Simulation summary

PBEsol ΔSCF on r2SCAN geometries gives the silicon-vacancy pair (Si_Ga–V_Ga) in beta-Ga₂O₃ (charge -2, on the Ga site with 4 O at 1.84 to 1.87 Å, atom: O with 3 Ga at 1.89 to 1.94 Å, 2.0 Å from the defect) (remark: such values missed their lab check) a ΔE_B(O 1s) relative to the same site in the perfect lattice of -1.86 eV and an O 1s core-level binding energy shift relative to the average over O sites in the perfect crystal of -1.75 eV. RPBE ΔSCF on r2SCAN+rVV10 geometries gives an O atom (bonded to C and Al, and to Ti of the surface) of intact adsorbed AlMe2(OiPr) on bare TiN(100) (coverage 0.86 per nm²) (remark: not checked against measurements; the hole is probably overscreened in this small cell) a core-level O 1s binding-energy shift (relative to O bonded to C and Al in gaseous AlMe2(OiPr), after adding the adsorbate-free surface's work function) of -1.74 eV. PBEsol ΔSCF on HSE06 geometries predicts that an O atom (bonded to 1 H at 0.97 Å, 1 Ga at 1.84 Å and 1 In at 2.19 Å; bonded to the added H; 2.3 Å into the amorphous InGa3Zn2O8 from the interface) at C on O's site with added H (charge +4; spin moment 1 μB; 1.0 Å into the amorphous InGa3Zn2O8 from the interface) in a stack of amorphous InGa₃Zn₂O₈ with an amorphous HfO₂ overlayer (remark: atoms' shifts narrowly missed their lab check; one small model of the interface; the mean of any spin-split line; includes a wider rearrangement of the stack; atoms move off their sites; a lower structure may be missing) has an E_B − ⟨E_B⟩ for O 1s (average taken inside the amorphous InGa₃Zn₂O₈ without the defect) of 2.04 eV. r2SCAN ΔSCF gives an O atom (neighbours Ga at 1.83 Å (which has 4 O), In at 2.12 Å (5 O), In at 2.15 Å (5 O); 4.0 Å from the defect) at an O vacancy holding one H (charge +1; as H on metal; the missing O was bonded to 3 In; nearest metals In at 2.0 Å, In at 2.1 Å, In at 2.3 Å, Zn at 3.1 Å and In at 3.1 Å) in InGaZnO₄ in the amorphous phase (remark: not checked against measurements; a learned potential made the glass; without the cell's charged background, about 0.2 eV higher per unit of positive charge) a ΔBE(O 1s) relative to the O mean in the defect-free film of -0.17 eV.